Formula	Functional	Result
bcc Nb(110)/B2 TbMg(110) stack	r2SCAN+rVV10	work per unit area to separate the interface into two free surfaces 2.86 J m⁻²; minimum distance across the interface d_min 3.02 Å; Φ(Nb) − Φ(TbMg) 1.03 eV
Im-3m Li(110) on P4/mbm V3B2(201), fit 2	r2SCAN+rVV10	work per unit area to separate the interface into two free surfaces 2.26 J m⁻²; minimum distance across the interface d_min 2.24 Å; Φ(Li) − Φ(V₃B₂) -1.37 eV